Computed values

harmonic transition-state theory on r2SCAN+rVV10//rev-vdW-DF2 predicts that the fragmentation of adsorbed Al(CH3)2ClF into Al(CH3)ClF and CH3 adspecies on Al-terminated RuAl(100) (remark: the same calculation in rev-vdW-DF2 missed its lab check on barriers) has a log10(kf/s⁻¹) at 200 °C of 6.2, a log10(kf/s⁻¹) at 300 °C of 7.1, a log10(kf/s⁻¹) at 400 °C of 7.8 and a log10 kb (s⁻¹ per site, unit coverages) at 300 °C of 7.2.